{"compound": "YCdCr2O8", "space_group": "I-4m2", "method": "r²SCAN+U", "heat of formation [eV per atom]": -2.19}
{"compound": "RbLiSO3·2H2O", "space_group": "No. 8", "method": "r²SCAN + SOC", "Eg (r2SCAN+SOC) [eV]": 5.28}
{"compound": "V3Ni5", "space_group": "No. 65", "method": "r²SCAN", "max. atomic-sphere spin moment ms [Bohr magnetons]": 0.83}
{"compound": "Na3Eu(CO3)3", "space_group": "No. 40", "method": "r²SCAN", "magnetization M [μB/atom]": 0.38}